DFT results

vdW-DF-cx gives PdSe2 (Pa-3) (+1.5% biaxial strain in the (001) plane) a density of states within about 0.4 eV of the Fermi energy of 0.564 states/eV per atom.
r²SCAN+D3(BJ) predicts that Mo3WSeTe7 (Pm) (biaxially strained by +2.4% in the (001) plane, cell otherwise fixed) has a density of states within about 0.4 eV of the Fermi energy of 0.317 states/eV per atom and a ⟨σ∥⟩ (tension positive) of 3.901 GPa.
PBEsol gives cadmium osmate (Fd-3m) (uniaxially strained by -2% along [111]) a density of states within about 0.4 eV of the Fermi energy of 0.556 states/eV per atom, an E_strain of 3.953 meV per atom and a σ (uniaxial, tension positive) of -5.041 GPa.
r²SCAN+rVV10 predicts that Nb8As3P5 (Cm) (+3% biaxial strain in the (001) plane) (remark: doubtful: the average over energy may be far from the value at the Fermi level itself, and can even change the other way) has a density of states within about 0.4 eV of the Fermi energy of 0.261 states/eV per atom.
LDA gives Ir8HfSc3 (R3m) a density of states within about 0.4 eV of the Fermi energy of 0.764 states/eV per atom.
PBE predicts that Zn2Mg2CaBa (Amm2) (biaxially strained by +2% in the (100) plane, cell otherwise fixed) has a density of states within about 0.4 eV of the Fermi energy of 0.668 states/eV per atom and a ⟨σ∥⟩ (tension positive) of 1.185 GPa.
PBE predicts that Sn2NiFe (P6/mmm) (at 6 GPa) has a density of states within about 0.4 eV of the Fermi energy of 0.713 states/eV per atom, a spin polarization near EF of -23.46 % and a maximum local spin moment of 1.656 Bohr magnetons.
LDA predicts that Ta5C6 (P63/mcm) (fixed Ta5N6 cell) (remark: doubtful: the average over energy may be far from the value at the Fermi level itself, and can even change the other way) has a density of states within about 0.4 eV of the Fermi energy of 0.360 states/eV per atom.
rev-vdW-DF2 predicts that Ge3Bi2Te6 (R3m) has a density of states within about 0.4 eV of the Fermi energy of 0.251 states/eV per atom.
GFN1-xTB (tight binding) gives ReW3S6Se2 (P3m1) (remark: doubtful: it relaxed to a cell whose proportions differ from the given one's by over 8%) a density of states within about 0.4 eV of the Fermi energy of 0.262 states/eV per atom, a modulus of rigidity (Hill average) of 25.97 GPa, a Young's modulus (Voigt–Reuss–Hill average) of 67.21 GPa, a C11 of 141.4 GPa, a C12 of 49.32 GPa and a C13 of 13.59 GPa.
PBE gives VPt2Si3 (Pmc21) a density of states within about 0.4 eV of the Fermi energy of 0.319 states/eV per atom.
rev-vdW-DF2 predicts that Sn2Si4C3Ge3 (P3m1) has a density of states within about 0.4 eV of the Fermi energy of 0.266 states/eV per atom.